compound & case & functional & remark & initial-state In 1s core-level binding energy shift relative to the In average in the defect-free film [eV] & initial-state In 1s core-level binding energy shift relative to the same atom in the defect-free structure [eV] \\
\hline
amorphous InGaZnO4 of low density (5.24 g/cm³) & In atom (bonded to 5 O; 2.72 Å from the defect) at an O vacancy holding one H (charge -1; as H on metal; the missing O was bonded to 1 In, 1 Ga and 1 Zn; nearest metals In at 1.5 Å, Ga at 1.7 Å, Zn at 1.9 Å, Zn at 3.4 Å and Zn at 3.4 Å) & DFT (r2SCAN) & not checked against measurements; a learned potential made the glass; metals trap two of the electrons, and in HSE06 such forms are almost never as stable as charge +1; without the cell's charged background, about 0.2 eV higher per unit of positive charge; with the core hole its sign may differ & 0.07 & 0.30 \\